| Formula | Space group | Case | Functional | Remark | Result |
|---|---|---|---|---|---|
| ordered Cd0.75Hg0.25Te | No. 156 | neutral cadmium-site vacancy (site 3 of 3), 32-atom supercell, elemental reference states | r2SCAN meta-GGA | - | E_f 2.83 eV |
| Heusler TiCo2Al | No. 225 | zirconium incorporated on the titanium sublattice, 1-in-8 replacement | r2SCAN meta-GGA | - | substitutional energy 0.63 eV |
| IrAl3 | No. 136 | platinum incorporated on the iridium sublattice, 1-in-8 replacement | DFT (PBEsol) | - | average DOS within approximately ±0.4 eV of the Fermi level 0.187 states/eV per atom |
| (10-10)-oriented La3RhAl3Ge2 surface | No. 189 | 18.7 Å thick film | r2SCAN meta-GGA | - | mean nearest-neighbour distance 2.810 Å; z_max − z_min of the slab's atomic positions 17.68 Å; minimum atomic pair distance r_min 2.668 Å |
| (100)-oriented ordered Si0.5Ge0.25Sn0.25 surface | No. 10 | 13.3 Å slab, dangling bonds saturated with H | DFT (PBEsol) | - | IP 4.01 eV |
| (001)-oriented Ba2NbN3 surface | No. 15 | 19.7 Å thick film | DFT (PBEsol) | - | surface energy σ 0.69 J/m^2 |
| (0001)-oriented Pt3AuSb8 surface | No. 148 | 11.3 Å thick film | HISS | - | work function Φ 4.49 eV |
| (11-20)-oriented Zr4InGeN2 surface | No. 187 | 6.5 Å thick film | HSE06 hybrid DFT | - | theoretical electronic band gap 0.00 eV |
| ErSeI | No. 59 | two-dimensional crystal, 1 layer thick | rVV10 | not the ground state | mean nearest-neighbour distance 2.909 Å; vertical height h between the lowest and highest atoms 6.667 Å; lattice constant a 4.248 Å; cell parameter along the b axis 5.639 Å |
| (001)-oriented TiV surface | No. 129 | 6.4 Å thick film | r2SCAN+D3(BJ) | - | work function Φ 3.36 eV |
| IrSb2 | P21/c | (001) surface, 12.2 Å film | r2SCAN meta-GGA | - | work function Φ 4.60 eV |
| (010)-oriented Bi2SSe2 surface | No. 62 | 8.1 Å thick film | DFT (PBEsol) | - | electron affinity χ 4.25 eV |
| D024 TiPd3 | No. 194 | molybdenum incorporated on the titanium sublattice (site 2 of 2), 1-in-12 replacement | r2SCAN meta-GGA | - | substitutional energy 3.23 eV |
| K2TaSnO6 | Fm-3m | neutral Sn-on-K antisite, 30-atom cell, from the pure elements | HSE06 hybrid DFT | doubtful: it includes the strain energy of another functional's geometry | E_f -4.61 eV |
| (001)-oriented MnTiF6 surface | No. 225 | 11.9 Å thick film | HSE06 hybrid DFT | - | electron affinity χ 4.47 eV |
| Ca8Ir8SO27 | C2 | - | r2SCAN meta-GGA | - | average DOS within approximately ±0.4 eV of the Fermi level 0.648 states/eV per atom |